crystal, space group, theory, formation energy [eV/atom], expt.
α-PtO2, P-3m1, r2SCAN+D4, -0.59, PtO2 (phase not stated): formation enthalpy -133.3 kJ/mol
MgAuAl, F4̄3m, DFT-r2SCAN, -0.46, -
YCuOSe, R3̄m, DFT (LDA), -2.11, -
Ba₂LuNbO₆, Fm3̄m, DFT-HSE06, -3.21, -
antiperovskite La₃AlC, -, DFT-r2SCAN, -0.28, -
La₂CdO₂Se₂, P4₂/nmc, DFT-r2SCAN, -2.66, -
LiSr₂Rh, Fm3̄m, DFT-PBEsol, -0.04, -
In2Mo6Se7, R3, DFT-r2SCAN, -0.51, -